First-principles data

| compound | symmetry | case | theory | result | experimental value |
|---|---|---|---|---|---|
| Al5ZrC4 | #156 | - | r2SCAN meta-GGA | electronic DOS in a window of about ±0.2 eV centered on the Fermi energy 0.289 states/eV per atom | - |
| SnPtU | #189 | +1% axial strain in the [1-100] direction | HSE06 hybrid DFT | electronic DOS in a window of about ±0.2 eV centered on the Fermi energy 0.375 states/eV per atom; spin polarization near the Fermi level 62.99 %; largest local magnetic moment (spin contribution) 2.630 μB | - |
| ZrTaSe2Te2 | P-3m1 | at 1.5 GPa | DFT-LDA | electronic DOS in a window of about ±0.2 eV centered on the Fermi energy 0.487 states/eV per atom | - |
| ordered W2.5Mo0.5Ni | #115 | - | r2SCAN+rVV10 | electronic DOS in a window of about ±0.2 eV centered on the Fermi energy 1.002 states/eV per atom | - |
| C3Si7 | #8 | +0.8% biaxial strain parallel to (001) | DFT (PBEsol) | electronic DOS in a window of about ±0.2 eV centered on the Fermi energy 0.142 states/eV per atom; E_strained − E_unstrained 1.341 meV per atom; mean biaxial stress (tension positive) 2.032 GPa | - |
| Pd7Pt | #65 | uniaxial strain ∥ [001]: +3%, transverse dimensions constant | r2SCAN meta-GGA | electronic DOS in a window of about ±0.2 eV centered on the Fermi energy 2.081 states/eV per atom; E_strained − E_unstrained 9.205 meV per atom; applied uniaxial stress (σ > 0 for tension) 6.359 GPa | - |
| D019 GaFe3 | #194 | +2% axial strain in the [0001] direction | r2SCAN meta-GGA | electronic DOS in a window of about ±0.2 eV centered on the Fermi energy 0.481 states/eV per atom; spin polarization near the Fermi level -32.67 %; largest local magnetic moment (spin contribution) 2.532 μB | unstrained GaFe3 (Fm-3m): ordered moment 1.5 μB (for Fe, 298 K, site A) |
| Fe4ReV | #216 | +2% biaxial strain parallel to (001) | vdW-DF2 | electronic DOS in a window of about ±0.2 eV centered on the Fermi energy 1.668 states/eV per atom; spin polarization near the Fermi level 2.87 %; largest local magnetic moment (spin contribution) 1.423 μB | - |
| Cu6LaAs2 | #123 | using the SrCu6As2 cell parameters | r2SCAN meta-GGA | electronic DOS in a window of about ±0.2 eV centered on the Fermi energy 0.329 states/eV per atom | - |
| SrRuO3 | P63mc | at 15 GPa | DFT-LDA | electronic DOS in a window of about ±0.2 eV centered on the Fermi energy 0.677 states/eV per atom | - |
| Cu2AlRh | #25 | -2% biaxial strain parallel to (001) | optPBE-vdW | electronic DOS in a window of about ±0.2 eV centered on the Fermi energy 0.425 states/eV per atom; E_strained − E_unstrained 8.580 meV per atom; mean biaxial stress (tension positive) -5.041 GPa | - |
| Pt2Si3 | #194 | - | PBEsol+SOC | electronic DOS in a window of about ±0.2 eV centered on the Fermi energy 0.297 states/eV per atom | - |
| BiHgLi | #63 | - | HSE06 hybrid DFT | electronic DOS in a window of about ±0.2 eV centered on the Fermi energy 0.343 states/eV per atom | - |
| InAg4Ba2Si3 | #115 | - | DFT-LDA | electronic DOS in a window of about ±0.2 eV centered on the Fermi energy 0.475 states/eV per atom | - |
| Ag3PdLa4 | #25 | +1.5% (001) biaxial strain, out-of-plane dimension fixed | TASK | electronic DOS in a window of about ±0.2 eV centered on the Fermi energy 0.750 states/eV per atom | - |
| TiVSi | P4/nmm | - | r2SCAN+rVV10 | electronic DOS in a window of about ±0.2 eV centered on the Fermi energy 0.521 states/eV per atom | - |